Simulation summary

According to rev-vdW-DF2, CH<sub>2</sub>CH<sub>2</sub>OH* on Pt(111) has a closest C(ads)–Pt(surf) contact of 2.08 Å, a closest O(ads)–Pt(surf) contact of 2.30 Å, a largest C-H bond length inside the adsorbate of 1.11 Å, a d_C–C of the adsorbed species of 1.51 Å, a C–O bond length in the adsorbate of 1.46 Å and an O–H bond length in the adsorbate of 0.98 Å.